Simulation summary

When (CH₃)₂NNH₂* → CH₃N(CH₂)NH₂* + H* on Ru(0001) precovered with 1.3 dmbd nm⁻² (1.59 nm² cell, dmbd: 2,3-dimethylbutadiene) is calculated with RPBE//rev-vdW-DF2, the activation energy from the adsorbed reactant is 0.80 eV.
We ran RPBE//rev-vdW-DF2 on dissociation of adsorbed Zr(C₂H₅)I₃ into adsorbed ZrI₃ and C₂H₅ on the Al-terminated (110) surface of D0₂₃ ZrAl₃ and found that its activation energy from the adsorbed reactant is 0.38 eV.
When the reaction Mo(PhEt)2* → Mo(PhEt)* + PhEt* on Mo(321) precovered with 7.8 H per nm² (1.67 nm² cell, PhEt: ethylbenzene) is calculated with r²SCAN+rVV10//rev-vdW-DF2 (remark: the same calculation in rev-vdW-DF2 missed its lab check on clean surfaces' barriers; an adsorbate's ring lies on the surface, and has nearly left its metal; DFT didn't follow the whole path), the activation energy from the adsorbed reactant is 0.52 eV.
We ran RPBE//rev-vdW-DF2 on CHC(O)CC(O)O* dissociation to CC(O)CC(O)O* + H* at the (100) surface of iridium and found that its activation energy from the adsorbed reactant is 1.01 eV.